DFT results

trigonal Hf<sub>2</sub>ZrSe<sub>3</sub>Te<sub>3</sub> (#156)
functional: vdW-DF3-opt1
volume: 26.9 Å³/atom